NaSb3O4Cl2 in Amm2, #38 by strained cells' levels (r2SCAN, without spin-orbit coupling) => conduction-band deformation potential 5.1 eV
CdMg4S5 in I-4m2, #119 by Boltzmann equation in r2SCAN => relative coherence contribution to the lattice thermal conductivity at room temperature (BTE, r2SCAN) 1.13 %, ratio of κL in the most conductive direction to that in the least conductive at room temperature (Boltzmann transport, r²SCAN) 2.53, κ_lat along the lowest-conductivity axis (T = 300 K, BTE, r²SCAN) 5.95 W m⁻¹ K⁻¹, r2SCAN Boltzmann-equation mean phonon linewidth relative to frequency at room temperature 0.91 %, avg. lattice thermal conductivity (LTC) at room temperature with the r2SCAN meta-GGA 12.0 W m⁻¹ K⁻¹
Cu2B2SeS3 in C2, #5, gap: HSE06, wavelength: 589, thickness: 500 by r2SCAN+rVV10 with independent particles and HSE06's gap, at long wavelengths => zero-frequency IPA refractive index n(0) 2.74, Δn(ω→0) in the IPA 0.074
Sn2K2S3 in I213, #199 by r2SCAN+rVV10 => average volume per atom 31.2 Å³/atom
CuY4S3 in Pm-3m, #221 by HSE06 hybrid DFT => computed bandgap energy 0.00 eV
UGeTe4 in Cmc21 by Meep, on r2SCAN with the gap of HSE06 => extinction ratio of the wire-grid polariser at a wavelength of 365 nm 25.1 dB, 365 nm transmittance as a wire-grid polarizer 67 %
Mo2MgO4 in Fd-3m, #227 by r2SCAN+U (remark: without LO-TO splitting) => highest phonon wavenumber at q = 0 (without LO–TO splitting) 616 cm^-1
In6IrO12 in R-3 by an independent-particle absorption spectrum (r2SCAN, shifted to HSE06's gap) => Δn(ω→0) in the IPA 0.139, zero-frequency IPA refractive index n(0) 2.40, high-frequency dielectric constant ε∞ in the independent-particle approximation 5.76, theoretical maximum solar cell efficiency for a film 100 nm thick 15.8 %, computed absorption onset offset E_onset − Eg 0.07 eV